DFT results

We ran MACE-MPA-0 (machine-learned potential) on Ba2TiTaO6 (P4/mmm) and found that its elastic stiffness c44 is 88.33 GPa.

When ZnAl7 (R-3m) is calculated with PET-MAD-S 1.6 (machine-learned potential), the elastic stiffness c44 is 30.88 GPa.

When Hf3Nb2N5 (R-3m) is calculated with PET-OMat-S (machine-learned potential), the elastic stiffness c44 is 171.4 GPa, the Hill-averaged Poisson ratio is 0.299, the polycrystalline P-wave velocity is 6.071 km s⁻¹, the polycrystalline shear wave velocity is 3.252 km s⁻¹ and the Debye temperature (elastic) is 480.2 K.

When Au2AgIn (P-6m2) is calculated with PET-OMat-S (machine-learned potential), the elastic stiffness c44 is 22.25 GPa and the Hill-averaged Poisson ratio is 0.413.